With DFT-r2SCAN, we obtain for a (010) slab of KBaHfWO5N (Imm2, no. 44) a surface energy of 1.32 J/m^2.
Calculations on a (151) slab of TiTaB3 (Cmcm, no. 63) with DFT-r2SCAN yield a surface energy of 3.36 J/m^2.
Calculations on a (10-11) slab of Co4Si3P (R3, no. 146) (no spin) with DFT-r2SCAN yield a surface energy of 1.40 J/m^2.
Calculations on a (134) slab of Ag5MgBeAl5Te12 (P1, no. 1) with DFT-r2SCAN yield a surface energy of 0.36 J/m^2.
Calculations on a (211) slab of Zn4PS2Br (I-42m, no. 121) with DFT-r2SCAN yield a surface energy of 0.54 J/m^2.
Calculations on the (111) surface of PbLa7GaAl7O24 (P1) with DFT-r2SCAN yield a surface energy of 1.58 J/m^2.
With DFT-r2SCAN, we obtain for a (021) slab of Zr24RuW7N48 (Cm, no. 8) a surface energy of 1.00 J/m^2.
Calculations on a (10-10) slab of NiCuSb2 (P-3m1, no. 164) (no spin) with DFT-r2SCAN yield a surface energy of 0.72 J/m^2.
With r2SCAN+rVV10, we obtain for the (10-11) surface of KBa6CaBi3Te3 (R3) a surface energy of 0.61 J/m^2.
Calculations on the (11-20) surface of CoNiGa2Ge (P3m1) (no spin) with DFT-PBEsol yield a surface energy of 1.37 J/m^2.
With DFT-r2SCAN, we obtain for a (210) slab of A15 Mo3Pt a surface energy of 2.88 J/m^2.
Calculations on a (010) slab of Li2CaMgAl2N4 (Pc, no. 7) with DFT-r2SCAN yield a surface energy of 1.76 J/m^2.
With r2SCAN+rVV10, we obtain for a (100) slab of KInTe2 (I4/mcm, no. 140) a surface energy of 0.31 J/m^2.
With r2SCAN+rVV10, we obtain for a (102) slab of AgMg2InS4 (I-42m, no. 121) a surface energy of 0.71 J/m^2.
Calculations on a (201) slab of LaCuI4 (P4/nbm, no. 125) with r2SCAN+D4 yield a surface energy of 0.17 J/m^2.
With DFT-r2SCAN, we obtain for the (113) surface of VWMn2Fe2AlSi (P-4m2) (no spin) a surface energy of 3.46 J/m^2.